Computed values

Ca3SrTe2S2 [Cmmm, #65]
functional: HSE06
remark: doubtful: it includes the strain energy of another functional's geometry
energy of mixing from SrCa3S4 and SrCa3Te4 in the Cmmm structure: 101.0 meV/atom